## HfZrCN (P3m1, trigonal), P-on-C substitution (site 1 of 3), with 16.7% phosphorus
HISS+SOC results
density of states within about 0.4 eV of the Fermi level: 0.190 states/eV per atom

## La2Ru3RhGe4 (P-4m2)
r2SCAN+SOC results
density of states within about 0.4 eV of the Fermi level: 0.429 states/eV per atom

## Ca<sub>6</sub>Al<sub>2</sub>O (C2/m, monoclinic), S-on-O substitution, site fraction 1/4
HISS results
density of states within about 0.4 eV of the Fermi level: 0.525 states/eV per atom

## LaAg<sub>8</sub>Te<sub>6</sub> (R-3, rhombohedral)
vdW-DF-C09 results
density of states within about 0.4 eV of the Fermi level: 0.395 states/eV per atom